First-principles data

KVBr5Cl (Imm2)
functional: DFT (r2SCAN)
E_form: -1.23 eV atom⁻¹

MoRu2Ni (P4/mmm)
functional: RPA@r2SCAN
E_form: 0.01 eV atom⁻¹

La2CoAg3Si4 (C222)
functional: SevenNet-0 (machine-learned potential)
remark: not the ground state
E_form: -0.51 eV atom⁻¹

CoCuPt8 (Cmmm)
functional: PET-OMat-S (machine-learned potential)
E_form: -0.04 eV atom⁻¹

Mn2FeAl (F-43m)
functional: MS-B86bl
remark: doubtful: it includes the strain energy of another functional's geometry
E_form: -0.03 eV atom⁻¹

Ti5Si (R32)
functional: hybrid DFT (HSE06)
E_form: -0.33 eV atom⁻¹

Rb3Na2I5 (Immm)
functional: DFT-PBEsol
E_form: -1.53 eV atom⁻¹

CsLiGeF6 (P312)
functional: r2SCAN+D3(BJ)-ATM
E_form: -2.99 eV atom⁻¹

InGa2AlAs4 (C2/m)
functional: optB88-vdW
remark: doubtful: it includes the strain energy of another functional's geometry
E_form: -0.03 eV atom⁻¹

Ta6CN2 (P-31m)
functional: r2SCAN+SOC
E_form: -0.92 eV atom⁻¹

Ge2SO3 (Cm)
functional: MACE-MPA-0 (machine-learned potential)
remark: doubtful: it includes the strain energy of another functional's geometry
E_form: -1.22 eV atom⁻¹

LaAuGa2 (R-3m)
functional: r2SCAN+SOC
remark: doubtful: it includes the strain energy of another functional's geometry
E_form: -0.74 eV atom⁻¹

Ba2Ga (I4/mcm)
functional: hybrid DFT (HSE06)
E_form: -0.22 eV atom⁻¹

SiGe3O8 (P1)
functional: DFT (r2SCAN)
E_form: -2.04 eV atom⁻¹

TeSeO6 (Pnn2)
functional: r2SCAN+D3(BJ)
remark: doubtful: it includes the strain energy of another functional's geometry
E_form: -0.62 eV atom⁻¹

YSeF (P4/nmm)
functional: rev-vdW-DF2
E_form: -2.99 eV atom⁻¹

SrAg2SiS4 (I222)
functional: AM05
remark: doubtful: it includes the strain energy of another functional's geometry
E_form: -0.82 eV atom⁻¹

InGaSSe2 (Cc)
functional: vdW-DF3-opt1
E_form: -0.60 eV atom⁻¹

W3Hg (Pm-3n)
functional: rMS-RPBEl
E_form: 0.57 eV atom⁻¹

Pd4CuGaAs (P4/mmm)
functional: DFT (LDA)
remark: doubtful: it includes the strain energy of another functional's geometry
E_form: -0.37 eV atom⁻¹

Y2ZnAl (Amm2)
functional: rev-vdW-DF2
remark: doubtful: it includes the strain energy of another functional's geometry
E_form: -0.38 eV atom⁻¹

Cu4TiTe4 (I-42m)
functional: DFT-PBEsol
E_form: -0.26 eV atom⁻¹

Sr6Cu2AuBi3 (Immm)
functional: BEEF-vdW
E_form: -0.65 eV atom⁻¹

SrAl2Zn2Ga2 (R-3m)
functional: AM05
remark: doubtful: it includes the strain energy of another functional's geometry
E_form: -0.22 eV atom⁻¹